Computed values

According to r2SCAN+rVV10, the reaction As-Se + HF → As-F + H-Se of one molecule with one As-Se bond in amorphous phase of As2Se3 (unreacted molecule beside one As–Se bond (2.49 Å, chosen for a low saddle-point energy), As under attack 3-fold coordinated by Se, leaving Se 2-fold by As at 90° to the bond) (remark: a learned potential made the glass) has a Bader charge of the attacked As of 0.61 e, a Bader charge of the leaving Se of -0.44 e, a Bader charge of the molecule's F of -0.80 e and a Bader charge of the transferred H of 0.69 e.